Simulation summary

H at the Σ3 (111)[1-10] STGB in bcc Mo, interstitial segregant, 1.45 atoms/nm² of boundary; r2SCAN + Landauer transport (remark: this method missed its lab check on pure metals' clean boundaries; may not be converged); specific resistance added to the clean boundary's: 0.056 fΩ m²; specific resistance: 0.840 fΩ m²; mean electron reflection probability: 50.4 %; Landauer conductance per area: 0.6001 ×10¹⁵ S/m²
Mn at the (10-13)[1-210] symmetric tilt grain boundary in hcp Ru, taking the place of ruthenium atoms, 4.5 solute atoms per square nanometre; LDA + Landauer transport (remark: the same calculation in r2SCAN missed its lab check on pure metals' clean boundaries; the functionals differ widely on the added resistance; what a magnetic solute adds depends strongly on the functional; may not be converged); specific resistance added to the clean boundary's: 0.042 fΩ m²; specific resistance: 0.360 fΩ m²; mean electron reflection probability: 38.7 %; Landauer conductance per area: 1.074 ×10¹⁵ S/m²
Ag at the Σ3 (112) symmetric tilt boundary with a [1-10] tilt axis in fcc copper, taking the place of copper atoms, 6.39 solute atoms per square nanometre; PBEsol + Landauer transport (remark: the same calculation in r2SCAN missed its lab check on pure metals' clean boundaries; the solute changed the boundary's structure; may not be converged); specific resistance added to the clean boundary's: 0.054 fΩ m²; specific resistance: 0.158 fΩ m²; mean electron reflection probability: 15.1 %; Landauer conductance per area: 0.9582 ×10¹⁵ S/m²